Calculated properties

[r2SCAN] orthorhombic RuIrO4 (Cmmm, no. 65) (remark: the magnetic order is undecided): net magnetic moment = 0.04 μB per atom
[r2SCAN] trigonal BiAlTeO6 (P312, no. 149): net magnetic moment = 0.00 μB per atom
[HSE06] cubic PdZrF6 (Fm-3m, no. 225) (remark: the magnetic order is undecided): net magnetic moment = 0.00 μB per atom
[r2SCAN+U+rVV10] Ruddlesden–Popper Sr3Ti2O7 (I4/mmm): net magnetic moment = 0.00 μB per atom